DFT results

compound, symmetry, case, theory, vacuum work function [eV]
MnNi2Al3, P4/mmm, "(0 0 1) facet, Ni-terminated, with Al and Ni beneath", r²SCAN, 4.63